First-principles data

amorphous InGaZnO4 of low density (5.24 g/cm³), Ga atom (bonded to 3 O and 1 H; to 4 O without the defect; 1.78 Å from the defect) at an O vacancy holding one H (charge +1; as H on metal; the missing O was bonded to 2 Ga and 2 Zn; nearest metals Ga at 1.8 Å, Ga at 1.9 Å, Zn at 2.6 Å, Zn at 3.3 Å and Zn at 3.6 Å) by HSE06 on r2SCAN geometries (remark: such values missed their lab check; a learned potential made the glass) -> gallium-71 quadrupolar coupling C_Q 30.0 MHz
[Cu(C2H4N4)(OH)] in water, linear, singlet, ligand bound by 1 ring N, protonated at ring N; ligand, in any protonation state: 3-amino-1,2,4-triazole by ωB97M-V/SMD//B3LYP-D4 with no outer waters -> HOMO level -8.919 eV, lowest unoccupied MO energy (orbital may be spatially diffuse) 0.830 eV, gas-to-solution transfer energy (continuum solvent model) -121.5 kJ mol⁻¹, μ 11.74 D
amorphous TiO2 with 4.1 OH per nm², reaction C3H9OSi* + H2 → C3H10OSi + H* at a full inhibitor layer of (dimethylamino)trimethylsilane (bound by SiMe3(NMe2) + H* → SiC3H9* + C2H7N; 3.4 per nm²), 1.46 nm² cell, gas at 10 Pa by transition-state theory on optB88-vdW//r2SCAN+rVV10 (remark: r2SCAN+rVV10 missed its lab check on layers' densities and losses; one patch of a glass that a learned potential made) -> Arrhenius activation energy of the reaction from the adsorbed state at 250 °C 1.79 eV, log10 of the surface reaction rate constant relative to the adsorbed state, k in s⁻¹, T = 250 °C -6.4, Arrhenius activation energy of the gaseous product's desorption step, 250 °C 0.63 eV, log10 of the desorption rate constant of the gaseous product in s⁻¹ at 250 °C 11.9, log10 of the reaction probability at 250 °C -20.5
bare (0001) surface of α-Al2O3, intact adsorbed Si(OEt)4, surface coverage 0.73 nm⁻² by r2SCAN on r2SCAN+rVV10 geometries -> vacuum-level shift upon adsorption (vs. the adsorbate-free surface) -1.10 eV
S segregated to the coincidence interface between Mo(110) and Ru(0001), one solute per 1.05 nm² of interface, lattice-matched at 15:16 surface cells with a 24.7° twist, mismatch strain of 3% and 0.9% taken up by Ru by RPBE (remark: the same calculation in r2SCAN missed its lab check; an idealized interface, with no sites tried inside the Ru) -> free-surface minus interface segregation energy per solute atom (Rice-Wang, negative = embrittling), with the solute on the Ru fracture surface -2.76 eV
clean TiN(100), tetrakis(dimethylamido)zirconium adsorbed on a full inhibitor layer of bis(dimethylamino)dimethylsilane (bound by SiMe2(NMe2)2 → SiC4H12N* + C2H6N*; 1.1 per nm²), less one molecule per cell,, slab cell with a surface area of 1.78 nm² by r2SCAN+rVV10 (remark: not checked against measurements; its electronic state is in doubt) -> molecular ΔE_ads (negative for binding) -3.22 eV
Ni3Sn (Pmmn, #59), r²SCAN meta-GGA geometry, axes labelled b, c, a from longest to shortest by DFT-HSE06 -> Sharvin conductance per unit area through the (001) plane 0.779 ×10¹⁵ S/m², Sharvin conductance per unit area through the (100) plane 0.785 ×10¹⁵ S/m², Sharvin conductance per unit area through the (010) plane 0.684 ×10¹⁵ S/m², Sharvin conductance per unit area through the (110) plane 0.772 ×10¹⁵ S/m², Sharvin conductance per unit area through the (101) plane 0.828 ×10¹⁵ S/m², Sharvin conductance per unit area through the (011) plane 0.714 ×10¹⁵ S/m²
hydroxylated m-HfO2(-111) with terminal and bridging OH coverages of 2.3 and 2.3 nm⁻², N atom (in C9H17HfN2O3; bonded to 2 C and Hf, and to Hf of the surface; one of 2 alike) of the adsorbed product of the step O-Hf(C5H5)(NMe2)2* + O3 → O-Hf(NMe2)2(C5H5O3)* (earlier: HfCp(NMe2)3 binds at O-H and loses NMe2 as HNMe2), surface coverage 0.76 nm⁻² by PBEsol ΔSCF on r2SCAN+rVV10 geometries (remark: its lab check passed, but had no case like this; the product may have lower forms) -> N 1s XPS binding energy referred to the vacuum level of the surface before adsorption and calibrated to a single measured peak 403.19 eV
otherwise clean GaN(10-10), with one Al atom in the nearest like top site that isn't bonded to the site, reaction CH3* + H* → CH4(g) (recombinative desorption) at two bonded surface atoms (Ga-CH3 and N-H), lateral cell area of 1.32 nm² by r2SCAN+rVV10 -> q_Bader of the reacting Ga atom at the TS 1.65 e, q_Bader of the reacting N atom at the TS -1.62 e, q_Bader of the reacting H atom at the TS 0.35 e, q_Bader of the reacting C atom at the TS -0.47 e
β-Si3N4(0001) with 6.0 NH2 and 6.0 NH per nm², reaction N-MoCl4* + N2H4 → N-MoCl3(NHNH2)* + HCl (co-reactant's ligand exchange; following N-H* + MoCl5 → N-MoCl4* + HCl; the grafted Mo is bonded to one N of the surface; one surface proton has also moved), 1.50 nm² cell by r2SCAN+rVV10 (remark: not checked against measurements) -> reactant adsorption energy (negative if bound) -1.04 eV, energy of reaction between isolated reactants and isolated products 0.55 eV, reaction energy for the lowest-energy site found, between separated reactants and separated products 0.41 eV, reaction energy excluding product desorption (separated reactants to adsorbed products) 0.16 eV, desorption energy of the gaseous product 0.40 eV
a-InGaZnO (In:Ga:Zn = 1:1:4), O atom (neighbours Zn at 1.92 Å (which has 4 O), Zn at 1.97 Å (4 O), Zn at 1.98 Å (4 O), Zn at 1.99 Å (4 O)), quenched structure 2, no defects, broadening of 1 eV, energy axis shifted so the ZnO peak matches experiment by LAK with a full core hole on r2SCAN geometries (remark: such values missed their lab check; a learned potential made the glass) -> oxygen K-edge XAS onset (0.25 Mb cross-section threshold) 532.31 eV, intensity-weighted mean energy of the O K-edge absorption (528–548 eV) 538.64 eV, O K-edge XAS peak position (1st of 3 peaks) 535.4 eV, O K-edge XAS peak position (peak 2 of 3) 538.9 eV, O K-edge absorption peak energy (3rd of 3 peaks) 542.7 eV
gaseous Rh(CNMe)⁻, singlet, anion of: (methyl isocyanide)rhodium by r2SCAN-D4//ωB97X-D3(BJ) -> ΔE_elec(triplet − singlet) 0.65 eV
gaseous AsFCl, name: chlorofluoroarsenic by binary-encounter-Bethe (BEB) theory on Hartree-Fock orbitals with an ωB97M-V threshold (remark: not checked against measurements) -> total electron-impact ionization cross section at 70 eV 7.22 Å², total electron-impact ionization cross section at 100 eV 7.06 Å², total electron-impact ionization cross section at 200 eV 5.66 Å², total electron-impact ionization cross section at 500 eV 3.36 Å², total electron-impact ionization cross section at 1000 eV 2.04 Å²
bare W(110), reaction Hf(NEtMe)4 → C12H31HfN4* + H* (by C-H scission; Hf(NEtMe)4 = tetrakis(ethylmethylamido)hafnium) at a full inhibitor layer of trimethoxy(propyl)silane (bound by Si(nPr)(OMe)3 → SiC5H13O2* + CH2O* + ½ H2; 2.0 per nm²), less one molecule per cell,, 1.48 nm² cell, gas at 10 Pa by transition-state theory on r2SCAN+rVV10 (remark: not checked against measurements; an unconfirmed saddle; the reference layer relaxed to a lower form; with estimated vibrations) -> Arrhenius activation energy of the reaction from the adsorbed state at 250 °C 0.36 eV, lg(A/s⁻¹) for the forward reaction of the adsorbed reactant, T = 250 °C 9.4, log10 of the surface reaction rate constant relative to the adsorbed state, k in s⁻¹, T = 250 °C 6.0, log10 of the backward rate constant (s⁻¹) at 250 °C 4.3, log10 of the reaction probability at 250 °C -2.4
the reaction Rh(cod)(Cp)* → Rh(cyclo[CCHCHCHCH])(cod)* + H* on Rh(111) precovered with 1.3 (Cp) per nm², 1.57 nm² cell, cod: 1,5-cyclooctadiene by RPBE//rev-vdW-DF2 -> transition-state destabilization relative to the clean surface, both energies referenced to the gas (positive = less stable) 0.23 eV
the gas-phase abstraction WO2Cl2 + CH3 → WO2Cl + CH3Cl by transition-state theory with Eckart tunneling on PW6B95-D3(BJ)//ωB97X-D3(BJ) (remark: not checked against measurements; strong spin-orbit coupling is left out) -> log10 k_HPL at 100 °C (k in cm³/molecule/s) -21.0, log10 k_HPL at 200 °C (k in cm³/molecule/s) -18.7, log10 k_HPL at 300 °C (k in cm³/molecule/s) -17.4, log10 k_HPL at 400 °C (k in cm³/molecule/s) -16.6